r2SCAN on HSE06 geometries predicts that Cu on Ge's site in diamond-cubic Ge (space group Fd-3m) (at the measured lattice, charge -2, spin 1/2, about Cs symmetry, nucleus: Cu with 4 Ge at 2.30 to 2.35 Å, part of the defect, 2.35 Å from the atom with the most spin) (remark: transition-metal guests' couplings missed their lab check; probably depends on the cell's size; sensitive to the k-mesh; much of the isotropic part may be the PAW potential's error; rough, as it's sensitive to the k-mesh; the orbital term is left out, and may be large) has a ⁶³Cu isotropic hyperfine constant of -31.5 MHz.
HSE06 gives a Cu_Si center in 3C-CSi (space group F-43m, #216) (3C polytype, charge -1, spin 1, about C3v symmetry, nucleus: Cu with 4 C at 1.99 to 2.02 Å, part of the defect and with the most spin) (remark: transition-metal guests' couplings missed their lab check; much of the isotropic part may be the PAW potential's error; the orbital term is left out, and may be large) a ⁶³Cu isotropic hyperfine constant of -148 MHz.
r2SCAN on HSE06 geometries gives N on O's site next to interstitial Cu in α-Al2O3 (space group R-3c) (charge -1, spin 1/2, about C1 symmetry, nucleus: Cu with 1 N at 1.93 Å, 3 O at 2.01 to 2.29 Å and 2 Al at 2.12 to 2.25 Å, part of the defect, 2.12 Å from the atom with the most spin) (remark: transition-metal guests' couplings missed their lab check; this charge is never the stable one) a ⁶³Cu isotropic hyperfine constant of 2683 MHz and a ⁶³Cu anisotropic hyperfine constant b (A∥ = a + 2b) of 71.1 MHz.
HSE06 gives the N_O–Cu_i complex in monoclinic HfO2 (space group P21/c, #14) (charge -1, spin 1/2, on the O site with 4 Hf at a mean 2.20 Å, about C1 symmetry, nucleus: Cu with 3 O at 1.97 to 2.24 Å, 1 N at 2.11 Å and 6 Hf at 2.63 to 2.82 Å, part of the defect and with the most spin) (remark: transition-metal guests' couplings missed their lab check; this charge is never the stable one) a ⁶³Cu isotropic hyperfine constant of 1669 MHz and a ⁶³Cu anisotropic hyperfine constant b (A∥ = a + 2b) of 47.4 MHz.
DD-PBE0 on HSE06 geometries predicts that the Cu_Zn–Na_Zn complex in ZnO (zinc oxide) (charge -1, spin 1/2, about Cs symmetry, nucleus: Cu with 4 O at 1.86 to 2.00 Å, part of the defect and with the most spin) (remark: transition-metal guests' couplings missed their lab check; much of the isotropic part may be the PAW potential's error; the orbital term is left out, and may be large) has a ⁶³Cu isotropic hyperfine constant of -193 MHz.
HSE06 gives the S_O–Cu_i complex in alpha-quartz O2Si (charge 0, spin 1/2, about C1 symmetry, nucleus: Cu with 2 O at 2.15 to 2.22 Å, 1 S at 2.22 Å and 1 Si at 2.26 Å, part of the defect and with the most spin) (remark: transition-metal guests' couplings missed their lab check; this charge is never the stable one; much of the isotropic part may be the PAW potential's error; the orbital term is left out, and may be large) a ⁶³Cu isotropic hyperfine constant of 1298 MHz.